1. BaCO3 (Pmmn): PBEsol (remark: doubtful) mean electron mass 1.64 m_e
2. In2GaP2As (Cm): r²SCAN mean electron mass 0.07 m_e
3. Mg4Cd2S3Se3 (P3m1): r²SCAN mean electron mass 0.21 m_e
4. SbScO3 (R3m): OFR2 (remark: doubtful) mean electron mass 0.60 m_e
5. C12H10Cl2ZnN2O4 (P-1), +1.5% uniaxial strain along [100]: rVV10 mean electron mass 3.05 m_e
6. ordered Zr0.75Ti0.25Se2 (P-43m): WC (remark: doubtful: the gap is so narrow that the bands may be inverted) mean electron mass 0.41 m_e
7. N-niobium(V) oxide (C2/m), -3.6% biaxial strain in the (001) plane, other dimensions held: r2SCAN+D3(BJ)-ATM mean electron mass 0.83 m_e; vs measured: unstrained Nb2O5 (phase not stated): electron mass 3 m_e (density-of-states)
8. C4O2S4 (P21/c), at 0.5 GPa: r2SCAN+D3(BJ)-ATM mean electron mass 2.48 m_e
9. BaCaHgAs2 (Cmc21): r²SCAN mean electron mass 0.13 m_e
10. Mg4S2SeTe (I-42m): LDA mean electron mass 0.23 m_e
11. Ga7P4As3 (R3m): r²SCAN mean electron mass 0.20 m_e
12. TlKBr2 (R-3m): LDA mean electron mass 0.37 m_e
13. Pt2TiZrSi2 (P-4m2): r²SCAN mean electron mass 0.55 m_e
14. AuK3Cs2O2Te (P-4m2): HSE06 (remark: doubtful) mean electron mass 1.02 m_e
15. ordered Mg0.5Zn0.5O (P3m1), +1.5% uniaxial strain along [11-20]: r²SCAN mean electron mass 0.28 m_e
16. Cd2BaRb2S4 (C2/m): r²SCAN mean electron mass 0.31 m_e